## Ag2IrCl2F4 (P-1)
r2SCAN results
me* (DOS): 30 m_e
effective DOS Nc (T = 300 K): 4.1e+21 cm⁻³
energy of the next same-spin conduction band above the lowest conduction band: 1.61 eV
effective hole mass: 1.3 m_e
hole DOS mass mdh: 1.4 m_e
effective density of states for holes at T = 300 K: 4.4e+19 cm⁻³

## orthorhombic Se2 Sr3 Te1 (Immm, No. 71)
r²SCAN+rVV10 results
me* (DOS): 0.86 m_e
effective DOS Nc (T = 300 K): 2e+19 cm⁻³
energy distance from the lowest conduction band to the next: 0.50 eV
effective hole mass: 0.59 m_e
hole DOS mass mdh: 0.66 m_e
effective density of states for holes at T = 300 K: 1.3e+19 cm⁻³